Calculated properties

[HSE06] As_Ga near the Al2O3/In0.5Ga0.5As(001) heterointerface on the cation-terminated face, 9.3 Å into the In0.5Ga0.5As from interface 2, the lower cation-terminated (001) face of In0.5Ga0.5As against Al2O3, at a site bonded to 4 As (remark: one site in one model; shallow levels aren't counted): stable charge with the Fermi level at the VBM of In0.5Ga0.5As = 2 e, stable charge with the Fermi level at the CBM of In0.5Ga0.5As = 0.00 e
[RPBE] diffusion of the pair of substitutional Cl and a vacancy on Al sites along the coincidence interface of Al3Sc(111) with Si-terminated 3C-SiC(111), matched at 4:13 surface cells, rotated by 13.9°, SiC strained by 4.1% and 4.1% (remark: the same calculation in r2SCAN missed its lab check; an idealized interface): segregation energy from the same defect in bulk Al3Sc (negative if bound) = -1.81 eV